Calculated properties

| Crystal | Space group | Method | Volume [Å³/atom] |
|---|---|---|---|
| C10H8N2O8Se2V2 | P-1 | r2SCAN+rVV10 | 11.0 |
| Sr2CoIr | R3m | r2SCAN+rVV10 | 30.1 |
| Sn6TaOF15 | Cc | r2SCAN | 17.9 |
| C18H34CoN4O14 | P-1 | r2SCAN+rVV10 | 8.7 |
| Cu4 Ge4 Nb5 | I4/m | r2SCAN | 15.0 |
| Au2 Cu1 Pd5 | I4/mmm | r2SCAN | 15.2 |
| Bi1 Mg1 O6 Ru1 | P-31c | r2SCAN | 11.9 |
| Hf1 N6 Sc2 Ti3 | C2/m | r2SCAN | 10.4 |